{"formula": "Sc3NiAu2", "sg": "P4/mmm", "case": "Cu substituting for Ni, 1 in 4", "xc": "r2SCAN meta-GGA", "ΔE_sub [eV]": 0.37}
{"formula": "tetragonal Pb6CdTe7", "sg": "I4/mmm", "case": "neutral Cd_Pb (site 1 of 3), 28-atom cell, from the pure elements", "xc": "PET-OMat-S (machine-learned potential)", "formation energy E_f [eV]": 0.35}